Simulation summary

Formula  Space group  Functional  Remark  Total magnetic moment per atom [μ_B/atom]
Bi2IrTe5  P-3  r2SCAN+rVV10  -  0.00
MnRh  Pm-3m  r2SCAN+rVV10  the magnetic order is undecided  2.08
Sr3MnO5  P21/m  r2SCAN+U  -  0.00
LiCaP  Imm2  LAK  -  0.00
V3Mn3Ga2  Pn-3m  r2SCAN  -  0.92
Sr10Ni5O19  Immm  r2SCAN+U  the magnetic order is undecided  0.06
WNF  P-3  r2SCAN  the magnetic order is undecided  0.01
MnZrSe3  P-1  r2SCAN+rVV10  -  0.00
Cu6InP3  P4/mmm  r2SCAN+rVV10  -  0.00
CoO(CO2)F  P4/nmm  r2SCAN+U+rVV10  -  0.00
MgZrAs2Se6  P-3m1  r2SCAN+rVV10  -  0.00
Rb2PbCl6  Fm-3m  HSEsol  -  0.00
Al2SiO5  Pmmn  HSE06  -  0.00
Bi2ZnTiO6  P312  r2SCAN+D4  -  0.00
Sm2ZrCo2Si3  Cmcm  PBEsol  4f moments left out  0.11
V4MnNi10  Immm  r2SCAN  -  0.00